{"compound": "superlattice of alternating rutile TiO₂ and SnO₂ layers in the (001) orientation", "system": "7 and 1 cation planes in turn, stress-free, space group Pmna", "method": "HSE06 on r2SCAN+rVV10 geometries", "remark": "not checked against measurements", "calculated VBM–CBM gap [eV]": 3.48}
{"compound": "polar orthorhombic (Pca21) ZrO₂ with Ce on 6.25% of the cation sites", "system": "(001) film, +2% biaxial strain, one Zr₃₀Ce₂O₆₄ SQS", "method": "HSE06 on r2SCAN+rVV10 geometries", "remark": "not checked against measurements", "calculated VBM–CBM gap (counting any defect levels) [eV]": 3.85}
{"compound": "polar orthorhombic (Pca21) HfO₂ with 12.5% Ce on the cation sites, the dopants filling adjacent cation planes in turn, normal to the b axis", "system": "unstrained Hf₂₈Ce₄O₆₄ supercell", "method": "HSE06", "remark": "not checked against measurements", "calculated VBM–CBM gap (counting any defect levels) [eV]": 4.04}
{"compound": "perovskite-phase SrZrO₃", "system": "(111)-oriented film under -2% biaxial strain, space group P21/c", "method": "PBEsol", "remark": "not checked against measurements", "calculated VBM–CBM gap [eV]": 3.79}
{"compound": "polar orthorhombic (Pca21) Hf₀.₅Zr₀.₅O₂ with Gd on 6.25% of the cation sites and compensating vacancies on 1.56% of the O sites", "system": "+2% biaxial strain relative to the polar phase's (111) plane, lowest-energy orientation for this phase, one Hf₁₅Zr₁₅Gd₂O₆₃ SQS cell", "method": "HSE06 on r2SCAN+rVV10 geometries", "remark": "not checked against measurements; 4f levels left out", "calculated VBM–CBM gap (counting any defect levels) [eV]": 4.92}
{"compound": "a 6-layer stack of InSe in AbbA BccB AbbA BccB AbbA BccB stacking", "system": "sites lettered from the bottom, anions in capitals", "method": "LDA", "remark": "not checked against measurements", "calculated VBM–CBM gap [eV]": 0.53}
{"compound": "180° DW on (010) in o-ZrO₂ (Pca21)", "system": "with the tetragonal pattern reversed and the polar layers in register, which is locally Pbca, strained across the polar axis by 0% along a and -1.5% along b", "method": "r2SCAN+rVV10", "remark": "not checked against measurements", "calculated VBM–CBM gap (of a single domain, on the supercell's k-mesh) [eV]": 4.38, "calculated VBM–CBM gap (with the walls, on the supercell's k-mesh) [eV]": 4.33, "VBM shift relative to a single domain [eV]": 0.00, "ΔEc relative to a single domain [eV]": -0.05}
{"compound": "Ca:HfO₂ in the antipolar Pbca phase, 3.12 cation% Ca, with compensating V_O on 1.56% of O sites", "system": "+2% biaxial strain relative to the polar phase's (001) plane, lowest-energy orientation for this phase, one Hf₃₁CaO₆₃ SQS cell", "method": "HSE06 on r2SCAN+rVV10 geometries", "remark": "not checked against measurements", "calculated VBM–CBM gap (counting any defect levels) [eV]": 5.79}
{"compound": "Gd-doped monoclinic HfO₂ (P21/c) with Gd on 12.5% of cation sites and charge-compensating vacancies on 3.12% of O sites", "system": "+2% biaxial strain relative to the polar phase's (001) plane, lowest-energy orientation for this phase, one Hf₂₈Gd₄O₆₂ SQS cell", "method": "HSE06 on r2SCAN+rVV10 geometries", "remark": "not checked against measurements; 4f levels left out", "calculated VBM–CBM gap (counting any defect levels) [eV]": 5.31}
{"compound": "wurtzite GaN with Ca on 16.7% of the cation sites and Si on 16.7% of the cation sites", "system": "(0001) film at +2% biaxial strain, one quasi-random Ga32Ca8Si8N48 cell", "method": "HSE06 on r2SCAN+rVV10 geometries", "remark": "this method missed its lab check", "calculated VBM–CBM gap (counting any defect levels) [eV]": 2.51}
{"compound": "Gd-doped zinc-blende Al₀.₆₇Sc₀.₃₃N (12.5% of cations replaced)", "system": "zero stress, one Al₂₆Sc₁₆Gd₆N₄₈ special quasirandom structure (SQS)", "method": "HSE06 on r2SCAN+rVV10 geometries", "remark": "this method missed its lab check; 4f levels left out", "calculated VBM–CBM gap (counting any defect levels) [eV]": 3.53}
{"compound": "Ti-substituted ZrO₂ with the tetragonal P42/nmc structure and an Ti cation fraction of 6.25%", "system": "-2% biaxial strain relative to the polar phase's (001) plane, lowest-energy orientation for this phase, one Zr₃₀Ti₂O₆₄ SQS cell", "method": "r2SCAN", "remark": "not checked against measurements", "calculated VBM–CBM gap (counting any defect levels) [eV]": 3.93}
{"compound": "polar orthorhombic (Pca21) Hf₀.₅Zr₀.₅O₂ with Sn on 12.5% of the cation sites", "system": "zero stress, one Hf₁₄Zr₁₄Sn₄O₆₄ special quasirandom structure (SQS)", "method": "LDA", "remark": "not checked against measurements", "calculated VBM–CBM gap (counting any defect levels) [eV]": 3.66}
{"compound": "tetragonal (P42/nmc) HfO2 with Si on 6.25% of the cation sites", "system": "clamped to the polar phase's (001) plane at -2% biaxial strain, in its own lowest orientation, one quasi-random Hf30Si2O64 cell", "method": "HSE06 on r2SCAN+rVV10 geometries", "remark": "not checked against measurements; the tetragonal cell is distorted, and is tetragonal only on average", "calculated VBM–CBM gap (counting any defect levels) [eV]": 6.13}
{"compound": "wurtzite-structure Al₀.₆₇Sc₀.₃₃N with 12.5% of its cation sites occupied by La", "system": "zero stress, one Al₂₆Sc₁₆La₆N₄₈ special quasirandom structure (SQS)", "method": "HSE06", "remark": "this method missed its lab check", "calculated VBM–CBM gap (counting any defect levels) [eV]": 3.66}
{"compound": "polar orthorhombic (Pca21) Hf₀.₅Zr₀.₅O₂ with Ge on 9.38% of the cation sites", "system": "zero stress, one Zr₁₅Hf₁₄Ge₃O₆₄ special quasirandom structure (SQS)", "method": "r2SCAN+rVV10", "remark": "not checked against measurements", "calculated VBM–CBM gap (counting any defect levels) [eV]": 4.48}
{"compound": "polar orthorhombic (Pca21) ZrO2 with Y on 3.12% of the cation sites and Nb on 3.12% of the cation sites", "system": "stress-free, one quasi-random Zr30YNbO64 cell", "method": "r2SCAN", "remark": "not checked against measurements", "calculated VBM–CBM gap (counting any defect levels) [eV]": 3.58}
{"compound": "wurtzite GaN co-doped with Sr (4.17% of cation sites) and Zr (4.17% of cation sites)", "system": "zero stress, one Ga₄₄Sr₂Zr₂N₄₈ special quasirandom structure (SQS)", "method": "HSE06", "remark": "this method missed its lab check", "calculated VBM–CBM gap (counting any defect levels) [eV]": 2.88}
{"compound": "rocksalt (RS) Al₀.₇₅Sc₀.₂₅N supercell with 6.25 substitutional Be atoms per 100 cation sites and 2.08 compensating vacancies per 100 N sites", "system": "zero stress, one Al₃₃Sc₁₂Be₃N₄₇ special quasirandom structure (SQS)", "method": "HSE06 on r2SCAN+rVV10 geometries", "remark": "this method missed its lab check", "calculated VBM–CBM gap (counting any defect levels) [eV]": 2.40}
{"compound": "wurtzite AlN with Mg on 8.33% of the cation sites and Ti on 8.33% of the cation sites", "system": "(0001) film at 0% biaxial strain, one quasi-random Al40Mg4Ti4N48 cell", "method": "HSE06 on r2SCAN+rVV10 geometries", "remark": "this method missed its lab check", "calculated VBM–CBM gap (counting any defect levels) [eV]": 3.21}
{"compound": "monoclinic Hf₀.₅Zr₀.₅O₂ of space group P21/c doped with Ga at a 3.12% cation-site fraction and F at a 1.56% anion-site fraction", "system": "zero stress, one Zr₁₆Hf₁₅GaO₆₃F special quasirandom structure (SQS)", "method": "LDA", "remark": "not checked against measurements", "calculated VBM–CBM gap (counting any defect levels) [eV]": 3.67}
{"compound": "wurtzite ZnO co-doped with Li (8.33% of cation sites) and Ga (8.33% of cation sites)", "system": "zero stress, one Zn₄₀Li₄Ga₄O₄₈ special quasirandom structure (SQS)", "method": "HSE06 on r2SCAN+rVV10 geometries", "remark": "this method missed its lab check", "calculated VBM–CBM gap (counting any defect levels) [eV]": 2.38}
{"compound": "perovskite-phase LaScO₃", "system": "(110)-oriented film under +2% biaxial strain, Pnma phase", "method": "DD-PBE0 on r2SCAN+rVV10 geometries", "remark": "not checked against measurements", "calculated VBM–CBM gap [eV]": 6.11}
{"compound": "tetragonal (P42/nmc) Hf0.25Zr0.75O2 with Ba on 6.25% of the cation sites and compensating vacancies on 3.12% of the O sites", "system": "stress-free, one quasi-random Zr23Hf7Ba2O62 cell", "method": "HSE06", "remark": "not checked against measurements; the tetragonal cell is distorted, and is tetragonal only on average", "calculated VBM–CBM gap (counting any defect levels) [eV]": 5.63}
{"compound": "w-Al₀.₇₅Sc₀.₂₅N:(Ti,C) with Ti substituting 8.33% of cations and C substituting 8.33% of anions", "system": "zero stress, one Al₃₂Sc₁₂Ti₄C₄N₄₄ special quasirandom structure (SQS)", "method": "HSE06", "remark": "this method missed its lab check", "calculated VBM–CBM gap (counting any defect levels) [eV]": 3.48}
{"compound": "Gd-doped tetragonal (P42/nmc) HfO₂ with Gd on 6.25% of cation sites and compensating vacancies on 1.56% of O sites", "system": "+1% biaxial strain relative to the polar phase's (001) plane, lowest-energy orientation for this phase, one Hf₃₀Gd₂O₆₃ SQS cell", "method": "HSE06 on r2SCAN+rVV10 geometries", "remark": "not checked against measurements; the tetragonal cell is distorted, and is tetragonal only on average; 4f levels left out", "calculated VBM–CBM gap (counting any defect levels) [eV]": 5.87}
{"compound": "wurtzite-structure Al₀.₇₅Sc₀.₂₅N with 8.33% of its cation sites occupied by Y", "system": "(0001) thin film, in-plane biaxial strain +2%, one Al₃₂Sc₁₂Y₄N₄₈ quasirandom supercell, homogeneous ferroelectric switching along the path through the planar h-BN-like configuration", "method": "HSE06 on r2SCAN+rVV10 geometries", "calculated VBM–CBM gap (at the transition state) [eV]": 2.59}
{"compound": "Be-doped monoclinic ZrO₂ (P21/c) with Be on 6.25% of cation sites and charge-compensating vacancies on 3.12% of O sites", "system": "zero stress, one Zr₃₀Be₂O₆₂ special quasirandom structure (SQS)", "method": "HSE06", "remark": "not checked against measurements", "calculated VBM–CBM gap (counting any defect levels) [eV]": 5.32}
{"compound": "antipolar orthorhombic (Pbca) ZrO2 with Y on 6.25% of the cation sites and Ta on 6.25% of the cation sites", "system": "clamped to the polar phase's (001) plane at 0% biaxial strain, in its own lowest orientation, one quasi-random Zr28Y2Ta2O64 cell", "method": "HSE06 on r2SCAN+rVV10 geometries", "remark": "not checked against measurements", "calculated VBM–CBM gap (counting any defect levels) [eV]": 5.26}
{"compound": "monoclinic P21/c HfO₂ doped with 18.8% Ge on the cation sites", "system": "zero stress, one Hf₂₆Ge₆O₆₄ special quasirandom structure (SQS)", "method": "HSE06", "remark": "not checked against measurements; the monoclinic phase is strongly distorted", "calculated VBM–CBM gap (counting any defect levels) [eV]": 5.36}
{"compound": "wurtzite AlN with Sc on 25% of the cation sites, with the dopants confined to every second basal plane", "system": "stress-free, Al36Sc12N48 cell", "method": "HSE06", "remark": "this method missed its lab check", "calculated VBM–CBM gap (counting any defect levels) [eV]": 4.89}
{"compound": "monoclinic (P21/c) ZrO2 with N on 3.12% of the anion sites and F on 3.12% of the anion sites", "system": "stress-free, Zr32O60N2F2 cell", "method": "HSE06", "remark": "not checked against measurements", "calculated VBM–CBM gap (counting any defect levels) [eV]": 5.02}